{"formula": "orthorhombic SnPb₃Se₃Te", "sg": "Amm2", "case": "V_Te⁰ defect, 32-atom cell, from the pure elements", "xc": "MS2", "remark": "doubtful: it includes the strain energy of another functional's geometry", "defect formation energy [eV]": 2.33}
{"formula": "AgFeO2", "case": "(001) film, about 10 Å thick (on the ordered crystal's own axes), with Cu for the outermost Ag", "xc": "PBEsol", "net moment [μB/atom]": 0.79}
{"formula": "Ba2Zn2AsSbF2", "sg": "P4mm", "case": "neutral Sb vacancy, 32-atom cell, from the pure elements", "xc": "mBEEF", "remark": "doubtful: it includes the strain energy of another functional's geometry", "defect formation energy [eV]": 1.97}
{"formula": "orthorhombic ZnCaBaSe₃", "sg": "Cmcm", "case": "V_Se⁰ defect (6-fold site), 36-atom cell, from the pure elements", "xc": "SevenNet-l3i5+D3(BJ) (machine-learned potential)", "defect formation energy [eV]": 3.48}
{"formula": "orthorhombic ordered K₀.₆Na₀.₄I(010) surface", "sg": "Immm", "case": "6.8 Å film", "xc": "r2SCAN", "electron affinity [eV]": 1.41}
{"formula": "monoclinic In₂F₃(010) surface", "sg": "C2/m", "case": "4.3 Å film", "xc": "r2SCAN", "calculated smallest direct gap [eV]": 2.496}
{"formula": "monoclinic Cd₃Mg₃S₄Te₂", "sg": "Pm", "case": "V_Mg⁰ defect (site 1 of 3), 24-atom cell, from the pure elements", "xc": "SevenNet-l3i5 (machine-learned potential)", "defect formation energy [eV]": 3.58}
{"formula": "orthorhombic Sr₃BaPBr₅", "sg": "Imm2", "xc": "MACE-MPA-0+D3(BJ) (machine-learned potential)", "elastic Debye temperature [K]": 201.4}
{"formula": "triclinic Sn₂Pb₈S₅Se₅", "sg": "P-1", "case": "Sb_Sn defect, 1 in 4", "xc": "PBEsol", "remark": "doubtful", "substitution energy [eV]": 0.88}
{"formula": "BaCuBiSe3", "sg": "P21/m", "case": "(010) surface, 4.2 Å film", "xc": "PBEsol", "electron affinity [eV]": 3.09}
{"formula": "Ta5W4Mo", "sg": "P4/mmm", "case": "(101) surface, 12.6 Å film", "xc": "BEEF-vdW", "remark": "doubtful: it includes the strain energy of another functional's geometry", "surface energy [J/m2]": 3.52}
{"formula": "orthorhombic AgPd₃O₆", "sg": "Cmmm", "xc": "MACE-MPA-0 (machine-learned potential)", "bulk modulus [GPa]": 146}
{"formula": "orthorhombic Al₆Ni₅Pt(010) surface", "sg": "Cmmm", "case": "12.3 Å film", "xc": "HISS", "calculated band gap [eV]": 0.00}
{"formula": "orthorhombic GaAu₂Sr₅", "sg": "Fmmm", "case": "Hg_Ga defect, 1 in 4", "xc": "r2SCAN+SOC", "density of states within about 0.4 eV of the Fermi level [states/eV per atom]": 0.731}
{"formula": "rhombohedral Ag₄Au(10-11) surface", "sg": "R-3m", "case": "9.9 Å film", "xc": "HSE12s", "density of states within about 0.2 eV of the Fermi level [states/eV per atom]": 0.253}
{"formula": "Mg4Zn3O7", "sg": "R3m", "case": "N substituting for O (site 5 of 7), 14.3% N", "xc": "r2SCAN", "lattice constant a [Å]": 2.990, "lattice constant c [Å]": 51.88, "mean distance from the doped site to its 6 nearest neighbours [Å]": 2.159, "change in volume per atom [%]": 0.954}
{"formula": "monoclinic PbGeI₄", "sg": "C2/m", "case": "atomically thin sheet, 2 layers", "xc": "rVV10", "ionization energy [eV]": 6.20}
{"formula": "rhombohedral TaCrC₂", "sg": "R-3m", "case": "Mn_Cr defect, 25% Mn", "xc": "HSE06", "density of states within about 0.4 eV of the Fermi level [states/eV per atom]": 0.162, "spin polarisation near the Fermi level [%]": -16.72, "net spin moment of the cell [μB]": 10.3, "largest spin moment on one atom [μB]": 3.044}
{"formula": "monoclinic Cd₂BaRb₂Se₃S", "sg": "Cm", "xc": "HSE06", "density [g/cm³]": 4.321, "mean distance to the nearest neighbour [Å]": 2.901, "lattice constant a [Å]": 17.30, "lattice constant b [Å]": 4.455, "lattice constant c [Å]": 8.810, "β of the conventional cell [°]": 114.8}
{"formula": "orthorhombic Pt₃FeY₂Si₄", "sg": "C222", "case": "La_Y defect, 1 in 6", "xc": "r2SCAN", "substitution energy [eV]": 0.22}
{"formula": "orthorhombic In₄AuPdSr₂(010) surface", "sg": "Amm2", "case": "11.4 Å film", "xc": "r2SCAN+SOC", "work function [eV]": 3.58}
{"formula": "trigonal AlMo₂WN₄", "sg": "P3m1", "xc": "r2SCAN+SOC", "calculated band gap [eV]": 0.00}
{"formula": "monoclinic ordered Sn₀.₄Ge₀.₆", "sg": "C2", "case": "Sb_Sn defect (next to 2 Ge and 2 Sn), 1 in 12", "xc": "LDA", "density of states within about 0.4 eV of the Fermi level [states/eV per atom]": 0.171}
{"formula": "hexagonal Ag₂LaMg", "sg": "P6₃/mmc", "xc": "r2SCAN", "calculated band gap [eV]": 0.00}